Ti7PtAg4 (space group C2/m) by PET-OMat-S (machine-learned potential) (remark: doubtful: the cell and its end members may not have kept one structure) -> ΔE_mix vs. Cmmm Pt2Ag and Cmmm Ti2Ag -141.5 meV atom⁻¹
TiPtAg (space group P2/m) by DFT (r2SCAN) (remark: doubtful: it includes the strain energy of another functional's geometry) -> ΔE_mix vs. Cmmm Pt2Ag and Cmmm Ti2Ag -387.4 meV atom⁻¹